Task: estimate the DFT (r2SCAN) result for cubic Laves phase HoIr2.
Answer: shear modulus 94.1 GPa, Young's modulus 247 GPa, Poisson ratio 0.31, density 17.3 g/cm³, hydrostatic bulk modulus 219 GPa and universal anisotropy index 0.23

Task: estimate the r2SCAN+rVV10 result for C15H16N2O2 (space group P-1).
Answer: distance to the next valence band 0.06 eV

Task: estimate the DFT (r2SCAN) result for Hf4Fe3Zn intermetallic (space group P4/mmm).
Answer: log moment slope with log volume 2.90 and hydrostatic bulk modulus 137 GPa

Q: What does DFT (r2SCAN) give for Hf4GaC2 (hafnium gallium carbide) (space group Cmcm) (remark: metallic, and in good metals electrons carry most of the heat)?
A: The electronic thermal conductivity by Wiedemann Franz at 300 K is 22 W/(m K), the bulk over shear modulus is 1.49, the longitudinal sound speed is 5.22 km/s, the transverse sound speed is 3.10 km/s, the mean sound speed is 3.44 km/s, the Debye temperature is 409 K and the minimum lattice thermal conductivity is 1.0 W/(m K).

Q: What does DFT (r2SCAN) give for Mg6RhPt2 intermetallic (space group P-3m1)?
A: The width of hyperbolic range is 0.00 eV and the mean interband ε2 from 800 to 2500 nm is 39.

Q: What does DFT (r2SCAN) give for MnIr3 intermetallic (space group I4/mmm)?
A: The colour CIELAB (L*) is 85, the colour CIELAB (a*) is 2, the colour CIELAB (b*) is -1 and the colour CIELAB (C*) is 2.

Task: estimate the DFT (r2SCAN) result for Sc2IrPtIn4 intermetallic (space group Amm2).
Answer: plasma frequency 3.77 eV, rms Fermi velocity 5.05 ×10⁵ m/s, resistivity times mean free path 18.4 ×10⁻¹⁶ Ω m², lowest plasma frequency 3.32 eV, highest plasma frequency 4.15 eV and resistivity times mean free path along best axis 16.2 ×10⁻¹⁶ Ω m²

Task: estimate the hybrid DFT (HSE06) result for Fr2AgCmBr6 (space group Fm-3m).
Answer: calculated band gap 4.1 eV

Q: What does DFT (r2SCAN) give for KEu(SeO4)2 (space group P-1)?
A: The site moments (Eu) is 5.97 μB.

Task: estimate the r2SCAN shifted to the HSE06 gap result for FrAcF4 (francium actinium fluoride) (space group P4/mmm).
Answer: refractive index at long wavelengths 1.54, electronic permittivity 2.39, refractive index at 589 nm 1.55, birefringence at long wavelengths 0.014, birefringence at 589 nm 0.014 and Abbe number 86

Q: What does DFT (r2SCAN) give for Ti2FeGa (space group P4/mmm)?
A: The resistivity times mean free path along worst axis is 46.7 ×10⁻¹⁶ Ω m².

Q: What does DFT (r2SCAN) give for BaPtAl4 intermetallic (space group Pmma)?
A: The states at Fermi level with spin-orbit coupling is 0.22 per eV per atom.

Q: What does DFT (r2SCAN) give for Hf2TiNi2Pt2As4 (space group Pm)?
A: The elastic constant (C44) is 71.8 GPa, the elastic constant (C55) is 49.4 GPa, the elastic constant (C66) is 59.0 GPa, the elastic constant (C15) is 13.0 GPa, the elastic constant (C25) is 13.1 GPa and the elastic constant (C35) is 22.0 GPa.

Task: estimate the DFT (r2SCAN) result for CaCu2Ge2 (calcium copper germanide) (space group I4/mmm).
Answer: quadrupole coupling size (Cu) 0.496 MHz, highest NQR line (Cu) 0.248 MHz, field gradient Vzz (Ge) 5.29 ×10²¹ V/m², field gradient's asymmetry (Ge) 0.00, quadrupole coupling size (Ge) 25.0 MHz and highest NQR line (Ge) 4.17 MHz

Task: estimate the DFT (r2SCAN) result for NTi2Zn MAX phase.
Answer: states at the Fermi level per eV per atom of its element (Ti 3d) 0.78, states at the Fermi level per eV per atom of its element (Zn 3d) 0.019 and states at the Fermi level per eV per atom of its element (N 2p) 0.045

Task: estimate the r2SCAN+rVV10 result for CsLiHfSe3 (cesium lithium hafnium selenide) (space group Cmcm).
Answer: volume 27 Å³ per atom